* α-Li₃N, +2.4% biaxial (0001) strain at constant perpendicular cell length: PBE0 calculated minimum direct band gap 2.805 eV
* As₂Mo₂P (Imm2), Imm2 chemical order, 10% hetero-pairs: MVS calculated band-gap energy 0.0 eV